{"compound": "amorphous InGaZnO4 (cooled at 3 K/ps)", "system": "O atom (bonded to 2 In and 1 Ga; 3.82 Å from the defect) at an O vacancy (charge +2; the missing O was bonded to 1 Ga and 2 Zn; nearest metals Ga at 2.0 Å, Zn at 2.1 Å, Zn at 2.7 Å, Ga at 3.1 Å and Ga at 3.1 Å)", "method": "LAK on r2SCAN geometries", "remark": "such values missed their lab check; a learned potential made the glass; the structure isn't a minimum in HSE06; includes a lasting rearrangement of the glass", "quadrupole coupling C_Q of ¹⁷O [MHz]": 4.42}
{"compound": "beta-Si3N4", "space_group": "P63/m", "system": "Sn on Si's site, charge -2, atom: N with 2 Si at 1.62 Å, 1.8 Å from the defect", "method": "DFT-r2SCAN", "Bader charge of N (ground state) [e]": -2.20, "change in the Bader charge of N (from the perfect crystal) [e]": 0.11}
{"compound": "adlayer of EtCp on Al/Ni-terminated NiAl(110)", "system": "1.64 nm² cell", "method": "rev-vdW-DF2", "remark": "lies above a mixture of thinner and denser layers in rev-vdW-DF2", "work function (3.0 per nm²) [eV]": 3.74, "mean Bader charge per adsorbate (3.0 per nm²) [e]": -0.76}
{"compound": "otherwise clean Si(001)-2×1, strained by −3.0% in its plane", "system": "reaction GeH3* → GeH2* + H* (decomposition of an adsorbed fragment; the group's H moves to a surface Si atom that is two bonds from its site, and its Ge atom bonds to a surface Si atom that is bonded to its site) at the two atoms of one dimer (Si-GeH3 and Si-H), 2.22 nm² cell", "method": "r2SCAN+rVV10", "remark": "not checked against measurements; a bare dimer is flat rather than buckled in some state; a state with two lone dangling bonds may have a lower, spin-polarized form", "reaction energy [eV]": -0.04}
{"compound": "Cl substituting for Si at the coincidence interface of tetragonal MoSi2(110) with β-Si3N4(0001)", "system": "substituting for Si 3.3 Å from the interface plane, one solute atom per 0.53 nm², matched at 3:1 surface cells, rotated by 29.9°, Si3N4 strained by 3.1% and 2.8%", "method": "DFT-r2SCAN", "remark": "not checked against measurements; an idealized interface, with no sites tried inside the Si3N4", "segregation energy from a substitutional site in bulk MoSi2 (negative if bound) [eV]": -1.81}
{"compound": "W (tungsten)", "space_group": "Im-3m", "system": "step along [001] on the (110) surface, unreconstructed, one layer high, from the vicinal (320) surface with terraces 11.2 Å wide", "method": "DFT-PBEsol", "remark": "such dipoles came out smaller than the few measured ones", "step dipole moment per period (positive if it lowers the work function) [D]": 0.292}
{"compound": "clean Ru(0001)", "system": "RuO4 adsorbed on a full inhibitor layer of hexafluoroacetylacetone (enol) (bound by Hhfac → C5HO2F6* + ½ H2; 2.5 per nm²), 1.57 nm² cell", "method": "r2SCAN+rVV10", "remark": "not checked against measurements; it binds more strongly between the inhibitors", "molecular adsorption energy (negative if bound) [eV]": -0.40}
{"compound": "gaseous PtBr2", "system": "name: platinum dibromide", "method": "binary-encounter-Bethe (BEB) theory on Hartree-Fock orbitals with an ωB97M-V threshold", "remark": "not checked against measurements; Hartree-Fock's electronic state may differ from DFT's", "total electron-impact ionization cross section at 100 eV [Å²]": 11.9, "total electron-impact ionization cross section at 200 eV [Å²]": 9.32, "total electron-impact ionization cross section at 500 eV [Å²]": 5.43, "total electron-impact ionization cross section at 1000 eV [Å²]": 3.28}
{"compound": "Rh (rhodium)", "space_group": "Fm-3m", "system": "B step (close-packed, with a triangular microfacet) on the (111) surface, unreconstructed, one layer high, from the vicinal (331) surface with terraces 5.4 Å wide", "method": "r2SCAN+rVV10 on rescaled PBEsol geometries", "remark": "this method missed its lab check", "step formation energy per period [meV]": 527, "step formation energy per length [meV/Å]": 196.3}
{"compound": "amorphous ternary oxide containing indium and gallium in a mole ratio of 1 to 2", "system": "O atom (bonded to 3 Ga at 1.87 to 1.99 Å), defect-free, quenched sample 2", "method": "r2SCAN with semicore states", "remark": "such values missed their lab check; a learned potential made the glass", "quadrupole coupling C_Q of ¹⁷O [MHz]": 3.63}
{"compound": "CoSi2 (cobalt disilicide)", "space_group": "Fm-3m", "system": "fluorite-type structure, in shear on (001) along [110], other stresses relaxed", "method": "DFT-r2SCAN", "remark": "past the first instability in r2SCAN", "strain energy (at 14% shear strain) [meV/atom]": 68.9}
{"compound": "amorphous In-Zn oxide (In:Zn = 1:3)", "system": "O atom (neighbours Zn at 1.97 Å (which has 4 O), Zn at 1.99 Å (4 O), Zn at 1.99 Å (4 O), In at 2.16 Å (5 O)), defect-free, quenched sample 1, 1 eV broadening, energy scale calibrated to ZnO's measured peak", "method": "LAK with a full core hole on r2SCAN geometries", "remark": "not checked against measurements; a learned potential made the glass", "peak cross-section of the O K-edge absorption (1st of 5 peaks) [Mb]": 0.94, "peak cross-section of the O K-edge absorption (2nd of 5 peaks) [Mb]": 1.13, "peak cross-section of the O K-edge absorption (3rd of 5 peaks) [Mb]": 0.62, "peak cross-section of the O K-edge absorption (4th of 5 peaks) [Mb]": 0.52, "peak cross-section of the O K-edge absorption (5th of 5 peaks) [Mb]": 0.36}
{"compound": "Cu", "space_group": "Fm-3m", "system": "adsorbed atomic Se on the (111) surface, unreconstructed, with the B step (close-packed, with a triangular microfacet), on the vicinal (332) surface with terraces 11.7 Å wide, one Se per 7.6 Å of step, with Se at the step, bonded to 2 Cu of the step's edge, 1 Cu of the step's foot and 2 Cu of the terrace", "method": "DFT-PBEsol", "remark": "not checked against measurements", "energy relative to its best terrace site [eV]": -0.38}
{"compound": "manganese–rhenium neutral-atom pair in isolation", "system": "lowest electronic state found, relative to the separate atoms", "method": "scalar-relativistic r2SCAN", "remark": "not checked against measurements; lacks spin-orbit coupling, which matters here", "interaction energy (1 Å apart) [eV]": 126.4, "interaction energy (1.1 Å apart) [eV]": 73.59, "interaction energy (1.2 Å apart) [eV]": 41.96, "interaction energy (1.3 Å apart) [eV]": 23.11, "interaction energy (1.4 Å apart) [eV]": 12.13, "interaction energy (1.5 Å apart) [eV]": 5.936}
{"compound": "4H-silicon carbide", "space_group": "P6_3mc", "system": "Ti interstitial defect, 4H polytype, charge +1, spin 3/2, about C3v symmetry, nucleus: Si with 4 C at 1.88 to 1.89 Å, 3.68 Å from the atom with the most spin, mean of 3 alike", "method": "DD-PBE0 on HSE06 geometries", "net spin on the atom (in its Voronoi cell) [electrons]": 0.016}
{"compound": "bare (001) surface of C54-TiSi2", "system": "surface Ti atom (bonded to 8 Si, and to F of the adsorbate; level with the adsorbate-free surface's top heavy atom; one of 3 alike) beside intact adsorbed hexafluorobutadiene, coverage 0.64 per nm²", "method": "r2SCAN on r2SCAN+rVV10 geometries", "remark": "the thin slab distorts; the surface is metastable, as it has a lower form; at best metastable, as a reacted form is lower", "Bader charge of Ti (ground state) [e]": 1.30, "Bader charge of Ti (with the core hole, counting its charge) [e]": 0.90, "range of the initial-state Ti 2p3/2 shifts over the like atoms (highest less lowest) [eV]": 0.15}
{"compound": "H at an interstitial site near the interface between the WS2 monolayer and its amorphous HfO2 overlayer", "system": "0.4 Å into the monolayer WS2 from interface 2, bonded to 1 O at charge +1, bonded to 1 Hf at charge -1", "method": "HSE06+D3(BJ)", "remark": "one site in one model; one charge is only metastable; this method missed its lab check; includes rebonding", "mass-weighted displacement ΔQ between the charge states (+1/-1) [amu^½ Å]": 20.6}
{"compound": "amorphous In-Ga-Zn oxide (In:Ga:Zn = 5:1:3)", "system": "O atom (bonded to 2 In and 2 Zn at 1.99 to 2.26 Å), defect-free, quenched sample 3", "method": "DFT-r2SCAN", "remark": "such values missed their lab check; a learned potential made the glass", "quadrupole coupling C_Q of ¹⁷O [MHz]": -3.06, "field-gradient asymmetry η": 0.22}
{"compound": "Ni2Al3", "space_group": "P-3m1", "system": "randomly placed interstitial O atoms, 12.0 per 100 lattice sites, begun on the site that a DFT search chose", "method": "DFT-PBEsol", "remark": "the interstitials may not be on their most stable site; many interstitials left their starting site; not fully relaxed", "density [g/cm³]": 4.79, "volume change from the perfect crystal with as many sites (uncertain by 0.5 points or more) [%]": 7.0}
{"compound": "gas-phase EI fragmentation PtOF + e⁻ → [PtO]⁺ + F + 2e⁻", "method": "r2SCAN-D4//ωB97X-D3(BJ)", "remark": "not checked against measurements; a ground state's spin is unsure", "thermochemical threshold energy at 0 K [eV]": 13.97}
{"compound": "GaN (gallium nitride)", "system": "pair made of a N vacancy defect and Li substituting for Ga, net spin 1 μB at charge 0 and 0 μB at charge -1, in a metastable form at charge -1", "method": "DD-r2SCAN", "remark": "one charge is never the lowest (negative U); such values missed their lab check", "emission width at 0 K (electron capture at charge 0) [eV]": 0.43, "emission width at 0 K (hole capture at charge -1) [eV]": 0.39}
{"compound": "interstitial Mg atom in organosilicate glass (SiCOH) with one methyl per three Si atoms", "system": "Fermi level at mid-gap", "method": "HSE06 on r2SCAN geometries", "remark": "not checked against measurements; the glass is a bond-switching model", "most stable charge state [e]": 2}
{"compound": "the reaction CoCl2* + SiI3* → CoCl* + SiClI3* on Co/Si-terminated CoSi(100)", "method": "harmonic transition-state theory on r2SCAN+rVV10//rev-vdW-DF2", "remark": "the same calculation in rev-vdW-DF2 missed its lab check on barriers; the energy of spin polarization is rev-vdW-DF2's; only an estimate, as no saddle converged; the slab's lower magnetic state isn't used; further bonds break past the saddle", "log10 of the forward rate constant in s⁻¹ (200 °C, per site at unit coverages)": 4.9, "log10 of the forward rate constant in s⁻¹ (300 °C, per site at unit coverages)": 6.4, "log10 of the forward rate constant in s⁻¹ (400 °C, per site at unit coverages)": 7.4}
{"compound": "monoclinic hafnium oxide", "system": "Mn substituting for Hf, net spin 3 μB at charge 0 and 4 μB at charge -1", "method": "HISS", "remark": "the host also self-traps holes; such values missed their lab check", "vertical emission energy if radiative (hole capture at charge -1) [eV]": 0.79, "vertical photoionization energy (hole release from charge 0) [eV]": 3.59}
{"compound": "amorphous indium gallium zinc oxide with an atomic ratio of In:Ga:Zn = 1:1:2", "system": "O atom (bonded to 1 In and 3 Zn; 3.86 Å from the defect) at interstitial H (charge +1; as a hydroxyl; nearest metals Ga at 2.4 Å, Zn at 2.5 Å, Zn at 2.6 Å, Zn at 2.8 Å and Ga at 2.9 Å)", "method": "DFT-r2SCAN", "remark": "such values missed their lab check; a learned potential made the glass", "quadrupole coupling C_Q of ¹⁷O [MHz]": -0.72, "field-gradient asymmetry η": 0.57}
{"compound": "P-doped silica glass (PSG, atomic P/Si = 1/8, Si32P4O74 supercell)", "system": "reaction P-O + NH3 → P-NH2 + H-O of one molecule with one P-O bond, at one 1.58 Å bond picked for a low product, with the attacked P bonded to 4 O, and the leaving O to 1 P and 1 Si at an angle of 147° to the bond", "method": "PBE0-D3(BJ) on r2SCAN+rVV10 geometries", "remark": "barely checked against measurements; the glass is a bond-switching model; other bonds change too; probably about 0.2 eV too low, to judge by coupled cluster on molecules; the highest of 2 saddles; the H passes by way of another atom; includes the molecule's move from another atom, where it may react more easily; a higher saddle may lie on the way", "activation barrier (from the molecule's lowest state beside the bond) [eV]": 1.66}
{"compound": "decomposition of chemisorbed or physisorbed CH3C(CH)CH2 to surface-bound CH3C(CH)CH and H on Al/Sc-terminated Al3Sc(111)", "method": "harmonic transition-state theory on optB88-vdW//rev-vdW-DF2", "remark": "the same calculation in rev-vdW-DF2 missed its lab check on barriers", "log10 of the forward rate constant in s⁻¹ (200 °C)": 9.3, "log10 of the forward rate constant in s⁻¹ (300 °C)": 10.0, "log10 of the forward rate constant in s⁻¹ (400 °C)": 10.5, "log10 of the backward rate constant in s⁻¹ (300 °C, per site at unit coverages)": 4.8}
{"compound": "zincblende zinc sulfide", "space_group": "F-43m", "system": "P interstitial defect, in the lowest form on its migration path", "method": "DFT-r2SCAN", "remark": "a rival form or path lies close; not checked against measurements", "relaxation volume (charge -1, Fermi level at the valence band top) [Å³]": 22.3, "relaxation volume (charge -1, Fermi level at the conduction band bottom) [Å³]": 12.9}
{"compound": "Si2N2O (disilicon dinitride oxide)", "space_group": "Cmc2_1", "system": "pair made of a H interstitial defect and P substituting for Si, charge +1, spin 1/2, about C1 symmetry, nucleus: P with 1 O at 1.55 Å and 3 N at 1.64 Å, part of the defect, 3.09 Å from the atom with the most spin", "method": "DFT-HSE06", "remark": "this charge is never the stable one", "net spin on the atom (in its Voronoi cell) [electrons]": 0.000}
{"compound": "amorphous indium gallium zinc oxide with an atomic ratio of In:Ga:Zn = 2:1:3", "system": "O atom (bonded to 2 In and 2 Zn; 3.39 Å from the defect) at an O vacancy (charge 0; the missing O was bonded to 1 In, 2 Ga and 1 Zn; nearest metals Ga at 1.5 Å, In at 1.9 Å, Zn at 2.0 Å, Ga at 2.4 Å and In at 3.2 Å)", "method": "LAK on r2SCAN geometries", "remark": "such values missed their lab check; a learned potential made the glass", "quadrupole coupling C_Q of ¹⁷O [MHz]": -1.84}
{"compound": "uncovered W(110) vs. NH2/NH-terminated amorphous Si3N4 (4.3 and 4.3 per nm² respectively)", "system": "initial uptake of Mo(CO)6 after the inhibitor 1-hexyne (100 Pa; a full layer wherever it stays), precursor at 10 Pa", "method": "transition-state theory on r2SCAN+rVV10 (no better than guessing on published processes)", "remark": "this method missed its lab check on sticking probabilities; first steps on ideal surfaces, not a film's selectivity; one patch of a glass that a learned potential made; the slab has a lower form; this approach missed its lab check on selectivity; uptake on W(110) is rough", "log10 of the uptake rate on W(110) over that on Si3N4 (150 °C)": -43.7, "log10 of the uptake rate on W(110) over that on Si3N4 (250 °C)": -35.8, "log10 of the uptake rate on W(110) over that on Si3N4 (350 °C)": -30.4}
{"compound": "aqueous cleavage of the B-O bond of B(OH)2-OPO(OH)2 (a cluster model of borophosphosilicate glass) by HF", "system": "3 further explicit waters, etchant at 1 mol/L, associative path", "method": "ωB97M-V/SMD//B3LYP-D4", "remark": "this method missed its lab check", "Gibbs energy barrier at 25 °C (largest rise from the reactants or any minimum reached first) [kJ/mol]": 30.9, "log10 of the Eyring rate per bond in s⁻¹ (25 °C, 1 mol/L of etchant)": 7.4, "log10 of the second-order Eyring rate constant per bond in L mol⁻¹ s⁻¹ (25 °C, dilute limit)": 7.9}